* fourth transition state in the aqueous cleavage of the B-N bond of B(NH2)2-NHB(NH2)2 (a cluster model of boron nitride) by HF with H3O⁺, 3 further explicit waters, etchant at 1 mol/L, its parts already together, associative path; at this point: H transfer: ωB97M-V/SMD//B3LYP-D4 Wiberg bond index of the B–N bond to the leaving group 0.69, intrinsic atomic orbital partial charge on the central boron atom 0.90 e, net atomic charge of the leaving N from IAO population analysis -0.71 e